With PBE0-D3(BJ), we obtain for gaseous ZnH2 a coordination bond length Zn-H, central atom to ligand of 1.527 Å, an IAO partial charge of the central Zn atom of 1.02 e and a Bader charge of the central Zn atom of 0.73 e.